With HSE, we obtain for a neutral Sn monovacancy (VSn) in Ti5In2Sn (No. 139) (periodic cell with 40 atoms) an electronic density of states near the Fermi level (within about 0.4 eV) of 0.725 states/eV per atom. With HSE, we obtain for a slab model of the (110) surface of LaY4Au5 (≈10 Å thick, Au → Ni substitution at the outermost Au sites) (remark: doubtful) an electronic density of states near the Fermi level (within about 0.2 eV) of 0.521 states/eV per atom. Calculations on Pt2PdNi3 (No. 156) with r²SCAN yield a theoretical band-gap energy of 0.00 eV. Calculations on a neutral Zn monovacancy (VZn) (site 1 of 2) in Mg3Cd3Zn2S8 (No. 81) (32-atom supercell, referenced to the pure elements) with mBEEF (remark: doubtful: it includes the strain energy of another functional's geometry) yield an E_f of 4.75 eV. With PBEsol+DMFT, we obtain for a neutral W-on-Se antisite (WSe) (site 2 of 2) in NbW3S4Se4 (No. 187) (periodic cell with 36 atoms) a largest local d moment surviving at long times in the paramagnet of 0.107 μB and a max. d-shell μ_inst of 1.685 μB. With r2SCAN+SOC, we obtain for PtCu (No. 141) a formation energy per atom of -0.11 eV per atom. With LDA, we obtain for a (101) film of Sr2BiF2 (about 8 Å thick (on the ordered crystal's own axes), with Cl for the outermost F) an electronic density of states near the Fermi level (within about 0.2 eV) of 0.312 states/eV per atom. With r²SCAN, we obtain for a neutral P monovacancy (VP) in La3Rh9P2 (No. 164) (periodic cell with 28 atoms) an electronic density of states near the Fermi level (within about 0.4 eV) of 0.796 states/eV per atom. With optB88-vdW, we obtain for AlNbO4 (No. 18) a theoretical widest DOS gap near the Fermi level E_F of 2.103 eV and a theoretical highest occupied to lowest unoccupied eigenvalue gap of 2.103 eV. With r²SCAN, we obtain for MgCu2SiS2Te2 (No. 42) an electron band mass of 0.28 m_0. With HISS, we obtain for a (001)-oriented surface of Ag2In (No. 62) (d_slab = 13.2 Å) an electronic density of states near the Fermi level (within about 0.2 eV) of 0.323 states/eV per atom. Calculations on CaZrAsPO8 (No. 8) with r²SCAN yield an electron band mass of 1.23 m_0. Calculations on Sr2OsRhO6 (R-3) with GGA-PBEsol yield a reflectance at 589 nm of 43.94 %, an optical constant n at 589 nm of 1.570, a k (589 nm) of 2.144, an optical constant n at 193 nm of 1.964 and a k (193 nm) of 1.117. Calculations on Ag2GaAlO4 (I-4) with r²SCAN (remark: doubtful: the cell is unstable against strain in DFT) yield an elastic stiffness constant C44 of 16.72 GPa, a VRH Poisson's ratio of 0.421, a speed of sound (longitudinal, polycrystalline) of 5.005 km/s, a v_t (polycrystal) of 1.849 km/s and a θ_D from elastic constants of 264.9 K. With rVV10, we obtain for a Se substitutional on Cl (SeCl) in Y2H2ClI3 (No. 156) (1 out of 4) a substitutional energy of 2.87 eV. Calculations on K substituting for Sr in Sr2Ag3AlSn4 (C222) (1 in 6) with GGA-PBEsol yield a substitutional energy of 1.37 eV.